[r2SCAN+rVV10] NbSiSe3 (space group R-3): formation energy from the elements = -0.65 eV atom⁻¹
[r2SCAN meta-GGA] Sr₃Ca₅Mn₈O₂₄ (space group No. 26): modulus of rigidity (G) = 115 GPa, Young's modulus E = 288 GPa
[r2SCAN meta-GGA] Ca₂RhSi (space group No. 14): formation energy from the elements = -0.65 eV atom⁻¹
[r2SCAN meta-GGA] HgSiSF₆ (space group No. 2), spin polarisation off: mass density = 5.04 g cm⁻³, atomization energy per atom = 3.84 eV atom⁻¹
[r2SCAN+U] HfTi₃O₅ (space group No. 1): calculated energy gap = 0.32 eV
[r2SCAN+DMFT at 600 K, paramagnetic] PbNiO₃ (lead nickelate) (space group No. 227), double counting: following, bands: r2scan, kelvin: 600: band gap of the paramagnetic state from DMFT = 0.0 eV, DMFT quasiparticle mass enhancement m*/mb = 1.02, largest dynamically screened local magnetic moment along a single axis in the paramagnetic phase (DMFT) = 0.00 Bohr magnetons
[r2SCAN meta-GGA] Ba₂Cu₂Se₃ (space group No. 2): formation energy from the elements = -1.38 eV atom⁻¹
[r2SCAN+rVV10] Cu₂SiO₃(SeO₃) (space group No. 14): formation energy from the elements = -1.39 eV atom⁻¹